Calculated properties

When Pt3Cr (Cu3Au type, Pm-3m) is measured, the saturation moment per atom is 0.545 μB (0 K, ordered state). Within GGA-PBEsol, Pt3Cr in I4/mmm (collinear AFM, moments changing sign from one (110) plane to the next) is found to have a net moment of 0.00 μB/atom. MgSiO3 in P21/c ((100) plane strained biaxially by +3%) was studied in GGA-PBEsol, where its lowest optical phonon at the zone centre (negative if imaginary) equals 66.40 cm⁻¹. Within vdW-DF-cx, NaIrS2 in P-3m1 is found to have an energy of formation of -0.84 eV/atom. TiFe2Cd in P4/mmm was studied in GGA-PBEsol (remark: doubtful; without LO-TO splitting), where its top optical phonon equals 280 cm-1. FeHfScGe2 in C2/m was studied in HSE06 hybrid DFT, where its volume equals 16.5 Å³/atom. Mo2Ta in Fd-3m was studied in HSE06 hybrid DFT, where its density of states within about 0.2 eV of the Fermi level equals 0.638 states/eV per atom. Within AM05, CuAg in P4/mmm (-1% [100] uniaxial strain) (remark: doubtful) is found to have a mean Fermi velocity of 11.57 10⁵ m/s. Ni2PdCoMn2 in P4/mmm (at 4 GPa) was studied in GGA-PBEsol, where its density of states within about 0.2 eV of the Fermi level equals 1.099 states/eV per atom, its spin polarisation near the Fermi level equals -63.29 % and its largest spin moment on one atom equals 3.479 μB. Within PBEsol+DMFT, Fe2NiSn in P4/mmm (on the lattice of Ir2NiSn) is found to have a largest lasting moment of a d shell in the paramagnet of 2.242 μB and a largest instantaneous moment of a d shell of 2.542 μB. OsLiCsO4 in I-4 was studied in GGA-PBEsol (remark: without LO-TO splitting), where its top optical phonon equals 884 cm-1. Sr2CaNbO6 in C2/m was studied in GGA-PBEsol, where its volume equals 14.1 Å³/atom. Within MACE-MPA-0 (machine-learned potential), Li2SrO2 in I41/amd is found to have an energy of formation of -2.10 eV/atom. CoIr9Ru2 in P4/mmm ((100) plane strained biaxially by +1%, remaining dimensions unchanged) was studied in GGA-PBEsol, where its mean distance to the nearest neighbour equals 2.684 Å, its shortest distance from Co to its first shell of neighbours equals 2.680 Å and its longest distance from Co to its first shell of neighbours equals 2.697 Å. Na3LaTe3 in R-3 was studied in r2SCAN meta-GGA, where its lattice constant a equals 8.675 Å, its lattice constant c equals 22.98 Å, its density equals 3.929 g/cm³ and its mean distance to the nearest neighbour equals 3.066 Å. Within r2SCAN meta-GGA, Zn2Mg2STe3 in R3m is found to have a volume of 28.6 Å³/atom. Within BEEF-vdW, Ti2Hf3S5Se5 in Cm is found to have a volume of 24.6 Å³/atom. Within HSE06 hybrid DFT, PbBeNa2P2 in P3m1 is found to have a lattice constant a of 3.802 Å, a lattice constant c of 10.48 Å, a density of 4.102 g/cm³, a mean distance to the nearest neighbour of 2.594 Å, a shortest distance from Pb to its first shell of neighbours of 2.619 Å and a longest distance from Pb to its first shell of neighbours of 2.619 Å. Within MACE-MPA-0 (machine-learned potential), SnZnEr in P63/mmc is found to have an energy of formation of -0.49 eV/atom. Within SCAN, Ge4Si3 in R3m (remark: doubtful: it includes the strain energy of another functional's geometry) is found to have an energy of formation of 0.02 eV/atom. Within GGA-PBEsol, Co8Fe2WNb in P-4m2 ((100) plane strained biaxially by +0.75%) is found to have a lattice constant c of 13.09 Å, a density of 10.35 g/cm³, a mean distance to the nearest neighbour of 2.406 Å, a shortest distance from Co to its first shell of neighbours of 2.246 Å, a longest distance from Co to its first shell of neighbours of 2.351 Å and a strain normal to the (100) plane of -0.604 %. Within GGA-PBEsol, Mo5Ge3 in I4/mcm (-0.75% [001] uniaxial strain) is found to have a volume of 14.7 Å³/atom. Within rev-vdW-DF2, AuCl3 in P21/c ((001) plane strained biaxially by +1%) (remark: doubtful) is found to have a hole mass (harmonic mean over directions) of 1.980 m_e. Within GGA-PBEsol, Ag3TiHf in P4mm is found to have a net moment of 0.04 μB/atom. ZrLi2Cs2Se4 in C222 was studied in HSE06 hybrid DFT, where its lattice constant a equals 6.396 Å, its lattice constant b equals 14.40 Å, its lattice constant c equals 6.376 Å, its density equals 3.884 g/cm³ and its mean distance to the nearest neighbour equals 2.830 Å. Ru3V in P63/mmc (shear strain of +5.4% between the [0001] and [11-20] directions) was studied in MS1, where its density of states within about 0.2 eV of the Fermi level equals 1.270 states/eV per atom. A15 PtNb3 in Pm-3n ((110) plane strained biaxially by -2%) was studied in HSE12s, where its density of states within about 0.2 eV of the Fermi level equals 0.998 states/eV per atom, its energy relative to the unstrained cell equals 16.13 meV/atom and its mean in-plane stress, positive in tension equals -7.669 GPa. Within GGA-PBEsol, Hg4PbMg2Se7 in R3m (at 4 GPa) is found to have a volume of 27.3 Å³/atom. Within PET-OMat-S (machine-learned potential), ZnHgBe2SeTe3 in Pmm2 is found to have an energy of formation of -0.36 eV/atom. Within mBEEF, NaCaLaBr6 in P3 is found to have a volume of 28.9 Å³/atom. Experiment gives PbWO4 (scheelite, I41/a) a band gap of 3.9 eV. PbWO4 in P213 was studied in AM05, where its calculated band gap equals 4.44 eV. AlSb in R-3m (at 6 GPa) was studied in LDA+SOC, where its density of states within about 0.2 eV of the Fermi level equals 0.497 states/eV per atom and its mean Fermi velocity equals 14.09 10⁵ m/s. C24H18N6 in P-1 (at 0.5 GPa) was studied in HSE06+D3, where its calculated band gap equals 0.60 eV.